Simulation summary

Crystal, Symmetry, Theory, Remark, Mean electron effective mass [m_e]
rhombohedral Cs₂RbGaF₆, "R3̄, #148", LDA, -, 0.44
cubic AlNbO₄ (aluminum orthoniobate), "F4̄3m, #216", AM05, -, 2.34
tetragonal Al₅P₄As, "I4̄, #82", r2SCAN, doubtful, 0.32
Ga2GeTe, I-42d, r²SCAN-L, -, 0.03
monoclinic Li₂CaThTe₄, "P2/m, #10", HSE06, -, 0.47
tetragonal Al₃PAs₂, "I4̄m2, #119", PBEsol, doubtful, 0.31
tetragonal BaAl₂S₄ (barium aluminum sulfide), "I422, #97", PBEsol, doubtful, 0.63
rhombohedral Cd₂HgZn₂S₅, "R3m, #160", GAM, -, 0.14